{"compound": "C diffusion along the coincidence interface of Cu(111) with N-terminated wurtzite AlN(000-1)", "system": "domain-matched at 13:9 surface unit cells, 13.9° twist, AlN carrying strains of -2.2% and -2.2%", "method": "r2SCAN", "remark": "this method missed its lab check; an idealized interface; the cell's two interfaces act on each other across the thin layer", "energy barrier for interstitial carbon migration parallel to [-101] [eV]": 0.67, "energy barrier for interstitial carbon migration parallel to [1-21] [eV]": 0.67}
{"compound": "intergranular diffusion of C along the Σ9 (221)[1-10] symmetric tilt boundary in fcc Ir", "method": "PBEsol", "remark": "the same calculation in r2SCAN missed its lab check", "energy barrier for interstitial carbon migration parallel to [1-10] [eV]": 0.61, "energy barrier for interstitial carbon migration parallel to [11-4] [eV]": 2.45}
{"compound": "C diffusion along the Σ13 symmetric tilt grain boundary of bcc Mo with boundary plane (431) and tilt axis [-111]", "method": "PBEsol", "remark": "the same calculation in r2SCAN missed its lab check", "energy barrier for interstitial carbon migration parallel to [-111] [eV]": 0.71, "energy barrier for interstitial carbon migration parallel to [2-57] [eV]": 1.85}
{"compound": "intergranular diffusion of C along the Σ9 (221)[1-10] symmetric tilt boundary in fcc Ag", "method": "RPBE", "remark": "the same calculation in r2SCAN missed its lab check", "energy barrier for interstitial carbon migration parallel to [1-10] [eV]": 0.18, "energy barrier for interstitial carbon migration parallel to [11-4] [eV]": 0.59}